{"formula": "oxygen adsorbed on Ti(0001) after dosing 12 L O2 at 450 K", "xc": "kinetic Monte Carlo on the mean of r2SCAN and BEEF-vdW", "oxygen coverage θ_O [ML]": 0.54}
{"formula": "Σ5(210) boundary in molybdenum modeled in a 2-fold cell with a roomy-site vacancy plus O and S interstitials at sites 1 and 2 respectively", "xc": "r2SCAN (our DFT code, on a learned potential's structure, coarse mesh)", "energy of segregation per defect [eV]": -2.06}
{"formula": "As_i in the a-Ti0.50Si0.50 layer of a contact to Si (site 2, coordination 2 Ti + 6 Si, sample 1)", "xc": "DFT (r2SCAN)", "ΔV on dopant incorporation [Å³]": 18.2, "residual energy (dopant removed) [eV]": 0.90, "absolute value of the volume change that persists after the dopant is removed [Å³]": 9.7}
{"formula": "Cu Σ3(111) CSL boundary with C solute in interstitial void no. 1 (3-fold simulation cell)", "xc": "LDA (SIESTA, on a learned potential's structure, single-ζ)", "RA product [fΩ m²]": 0.492}
{"formula": "substitutional Sn on the Ge site coordinated by 1 Ti and 4 Ge (site 1) in an amorphous Ti0.33(Si,Ge)0.67 contact layer on Si0.5Ge0.5 (sample 2)", "xc": "DFT (r2SCAN)", "ΔV on dopant incorporation [Å³]": 4.89, "residual energy (dopant removed) [eV]": -0.0012, "absolute value of the volume change that persists after the dopant is removed [Å³]": 0.21}
{"formula": "a Σ3(112) grain boundary in Mo with O in hole 1 and C in hole 2, in a 2-fold cell", "xc": "LDA (CP2K, on a learned potential's structure)", "RA product [fΩ m²]": 1.294}
{"formula": "a-Ti0.50Si0.50/Si (contact sample 23, dopant: B_Si, plane 5, site 1, NN: 4 Si)", "xc": "HSE06 + spin-orbit coupling", "dopant segregation energy referenced to the bulk [eV]": -0.55, "change in electron barrier height (ΔΦ_B,n) [eV]": 1.02}
{"formula": "nitrogen diffusion jump along Si⁰–Si¹⁺–O in SiO2/Si(111) interface model B (entry 33, d(Si–Si) = 2.39 Å, ∠Si–O–Si = 136°)", "xc": "hybrid DFT (HSE06)", "activation barrier E_a for the diffusion jump [eV]": 4.48}
{"formula": "Si(+2)–Si(+3)–O pathway for silicon migration at the interface of (110)-oriented silicon with SiO2 (structural model B, entry 9: Si–Si = 2.30 Å, Si–O–Si = 127°)", "xc": "hybrid DFT (HSE06)", "ΔE_f referenced to the same atom in the Si crystal [eV]": 4.83, "final-state energy relative to the initial state of the hop [eV]": -0.560, "activation barrier E_a for the diffusion jump [eV]": 0.85}
{"formula": "a Σ9(221) grain boundary in Co with F for its roomy atom", "xc": "DFT (r2SCAN)", "grain boundary expansion [angstrom]": 0.784, "RA product [fΩ m²]": 1.082}
{"formula": "Si hopping along Si⁰-C(for Si²⁺)-O at a Si(110)/SiO2 interface, model C (entry 52: Si-Si 2.36 Å, Si-O-Si 141°) at +1.0% strain", "xc": "hybrid DFT (HSE06)", "ΔE_f referenced to the same atom in the Si crystal [eV]": 3.19}
{"formula": "Σ17(530) Cu GB with O_i at site 1", "xc": "PET-MAD (a learned potential, grain ang: 20, relaxed ang: 15)", "energy of segregation per defect [eV]": -1.18, "grain boundary expansion [angstrom]": 0.397}
{"formula": "sample 10 of the junction between amorphous Ti0.50(Si,Ge)0.50 and the underlying Si0.5Ge0.5 with one P atom in an interstice of the film (site 3, coordination shell of 3 Ti, 1 Ge and 3 Si)", "xc": "DFT (r2SCAN)", "ΔV on dopant incorporation [Å³]": 10.7, "residual energy (dopant removed) [eV]": -0.0012, "absolute value of the volume change that persists after the dopant is removed [Å³]": 0.45}
{"formula": "O* on the Ir monolayer of Ir/Pt/Pd(111) with +4% applied strain", "xc": "RPA (VASP, free layers: 2, layers: 4)", "differential O adsorption energy from 1/2 to 1 ML [eV]": -1.34}
{"formula": "a Σ5(310) grain boundary in Cu with S for its roomy atom", "xc": "r2SCAN (our DFT code, on a learned potential's structure, mesh ang: 28, transmission mesh ang: 130)", "RA product [fΩ m²]": 0.899}
{"formula": "oxygen on Nb(110), after 300 L of O2 at 250 K", "xc": "the mean of r2SCAN and BEEF-vdW", "remark": "a bulk oxide is more stable", "differential adsorption energy of atomic oxygen at the coverage reached [eV]": -3.55, "integral adsorption energy per O atom [eV]": -4.30}
{"formula": "O2 on V(110) precovered with 1/4 ML O", "xc": "BEEF-vdW (VASP)", "dissociation barrier of O2 [eV]": 0.00, "energy of dissociative adsorption of O2 [eV]": -9.19, "initial work function before O2 adsorbs [eV]": 4.89}
{"formula": "+2%-strained Ag(1 ML)/Au(111) surface with adsorbed oxygen", "xc": "the mean of r2SCAN and BEEF-vdW", "O adsorption energy at 1/4 ML coverage [eV]": -0.54, "work function shift at 1/4 ML coverage [eV]": 1.11, "surface–subsurface layer swap energy with adsorbed O [eV atom⁻¹]": 0.001}
{"formula": "-1.2%-strained Si(110)/SiO2 interface model A with Sb migrating across site 19 on the Si³⁺–O–Si⁴⁺ path (θ(Si–O–Si) = 143°)", "xc": "r2SCAN (VASP, relaxed, cutoff ev: 600, force limit: 0.02, mesh: 3)", "activation barrier E_a for the diffusion jump [eV]": 0.21}
{"formula": "SiF2 insertion into H3Si-NH2", "xc": "ωB97M-V (PySCF, def2-TZVPD)", "binding energy (BE) of the intermediate complex [kJ/mol]": 49.16}
{"formula": "oxygen on a monolayer of Pt on Ir(111), after 30 L of O2 at 400 K", "xc": "the mean of r2SCAN and BEEF-vdW", "differential adsorption energy of atomic oxygen at the coverage reached [eV]": -0.64, "integral adsorption energy per O atom [eV]": -0.57}
{"formula": "oxygen adsorbed on Co(0001) after dosing 50 L O2 at 300 K", "xc": "r2SCAN (VASP, hop ceiling: 0.1)", "differential adsorption energy of atomic oxygen at the coverage reached [eV]": -1.60, "integral adsorption energy per O atom [eV]": -2.56}
{"formula": "oxygen on Ag(111) at +2% strain", "xc": "the mean of r2SCAN and BEEF-vdW", "O adsorption energy at 1/4 ML coverage [eV]": -0.45, "incremental adsorption energy of O from 1/4 to 1/2 ML coverage [eV]": 0.48, "differential O adsorption energy from 1/2 to 1 ML [eV]": 1.52, "work function shift at 1/4 ML coverage [eV]": 1.15, "perpendicular O vibrational frequency at 1/4 ML [cm^-1]": 347, "surface–subsurface layer swap energy with adsorbed O [eV atom⁻¹]": 0.00}
{"formula": "C-for-Si substitution in layer 1 of a-Ti0.50Si0.50/Si interface sample 4 (site 3, NN: 2 Ti + 3 Si)", "xc": "DFT (r2SCAN)", "ΔV on dopant incorporation [Å³]": -19.4, "residual energy (dopant removed) [eV]": 0.00023, "absolute value of the volume change that persists after the dopant is removed [Å³]": 0.25}